With r²SCAN, we obtain for alpha-thorium dicarbide a B$_0$ of 124 GPa. Calculations on NiGeO$_3$ in R-3, #148 with r2SCAN+U+rVV10 yield a B$_0$ of 221 GPa. With r²SCAN, we obtain for α-manganese telluride in P6$_3$/mmc, #194 a B$_0$ of 54 GPa. As measured, it has a bulk modulus of 54 GPa. With r²SCAN, we obtain for TiPdGe in P-62m, #189 a B$_0$ of 163 GPa. Calculations on CuAlTeS in Cc, #9 with r2SCAN+rVV10 yield a B$_0$ of 72 GPa. Calculations on NaAgGa2O4 in P-3m1 with r²SCAN yield a B$_0$ of 146 GPa. With r2SCAN+rVV10, we obtain for K2GeTe4 in P21/c a B$_0$ of 15 GPa. Calculations on TiPt3Cu2 in Cmmm with r²SCAN yield a B$_0$ of 221 GPa. With r2SCAN+rVV10, we obtain for In$_2$GeS in I-42d, #122 a B$_0$ of 54 GPa. With r²SCAN, we obtain for holmium gallium garnet (Ho$_3$Ga$_5$O$_{12}$) a B$_0$ of 181 GPa. Calculations on Hg2CdTe2S in Imm2 with r2SCAN+rVV10 yield a B$_0$ of 48 GPa. With r2SCAN+U, we obtain for Co2As2O5 in P-1 a B$_0$ of 47 GPa. Calculations on CuSCN in P63mc with r²SCAN yield a B$_0$ of 53 GPa. With r²SCAN, we obtain for TiNb2C3 in C2/m a B$_0$ of 296 GPa. With r2SCAN+rVV10, we obtain for Rb$_2$SnCl$_6$ (rubidium hexachlorostannate) in Fm-3m, #225 a B$_0$ of 18 GPa. With r²SCAN, we obtain for BeCdGe2P4 in I-4 a B$_0$ of 82 GPa. Calculations on SrY$_2$Te$_4$ in P2/m, #10 with r2SCAN+rVV10 yield a B$_0$ of 35 GPa. Calculations on PbCd$_2$Cl$_6$ in P-31m, #162 with r2SCAN+rVV10 yield a B$_0$ of 40 GPa. Calculations on ScFeGe in P-62m, #189 with r²SCAN yield a B$_0$ of 111 GPa. Calculations on FeB$_2$ (iron diboride) in Pnma, #62 with PBEsol yield a B$_0$ of 333 GPa. With r²SCAN, we obtain for YCo2Ge2 in I4/mmm (no spin) a B$_0$ of 140 GPa. Calculations on CaAl$_2$O$_4$ (monocalcium aluminate) in P2$_1$/m, #11 with r²SCAN yield a B$_0$ of 156 GPa. Calculations on AuGa in Pnma with r²SCAN yield a B$_0$ of 100 GPa. With r2SCAN+rVV10, we obtain for ZnIn$_2$Se$_4$ (zinc indium selenide) in I-4, #82 a B$_0$ of 38 GPa.